First-principles data

| formula | system | method | remark | nuclear quadrupole coupling constant C_Q of ¹⁷O [MHz] |
|---|---|---|---|---|
| amorphous indium gallium oxide with an atomic In:Ga ratio of 2:1 | O atom (bonded to 2 In and 1 Ga; 2.59 Å from the defect) at an O vacancy (charge 0; the missing O was bonded to 4 In; nearest metals In at 1.8 Å, In at 1.9 Å, In at 2.4 Å, In at 2.5 Å and Ga at 3.5 Å) | HSE06 on r2SCAN geometries | such values missed their lab check; a learned potential made the glass | 6.30 |